When Li3TeF (space group Pm-3m) is calculated with r²SCAN+rVV10, the formation energy per atom is -1.92 eV/atom.
When Sr3Ga2O6 (space group I4/mmm) is calculated with r²SCAN+rVV10, the magnetization M is 0.00 μB per atom.
We ran HSE06+D3 on InSbO3 (space group Pnma) and found that its magnetization M is 0.00 μB per atom.
When BaZrRuGeO (space group P4/nmm) is calculated with r2SCAN, the atomic volume is 19.3 Å³/atom.